Computed values

tin dioxide (SnO2) [P3221], cell parameters taken from TiO2
functional: PET-OMat-S (machine-learned potential)
lowest optical-branch frequency at the BZ center (negative for an imaginary mode): 91.26 1/cm